Calculations on C7H7NO3S (P-1) with r2SCAN+D3(BJ) (remark: without LO-TO splitting) yield a highest Γ-point phonon frequency of 3238 1/cm.
With SevenNet-0 (machine-learned potential), we obtain for trigonal KIrO2 (No. 164) (remark: without LO-TO splitting) a highest Γ-point phonon frequency of 460 1/cm.
Calculations on trigonal ordered Be2ZnSe2.5Te0.5 (No. 156) with PET-OMat-S (machine-learned potential) (remark: without LO-TO splitting) yield a highest Γ-point phonon frequency of 544 1/cm.
With HSE12, we obtain for HfTiNbPb (P4mm) (remark: without LO-TO splitting) a highest Γ-point phonon frequency of 263 1/cm.
With PET-OMAD-S (machine-learned potential), we obtain for trigonal In2Ga4P3Sb3 (No. 156) (remark: without LO-TO splitting) a highest Γ-point phonon frequency of 347 1/cm.
With PET-OMAD-S (machine-learned potential), we obtain for rhombohedral ordered In0.25Ga0.75Sb0.75As0.25 (No. 160) (remark: without LO-TO splitting) a highest Γ-point phonon frequency of 238 1/cm.
With SevenNet-l3i5+D3(BJ) (machine-learned potential), we obtain for orthorhombic B4NP2As (No. 25) (remark: without LO-TO splitting) a highest Γ-point phonon frequency of 1090 1/cm.
Calculations on Ag3Cu7 (C2/m) with EAM (force field) (remark: without LO-TO splitting) yield a highest Γ-point phonon frequency of 224 1/cm.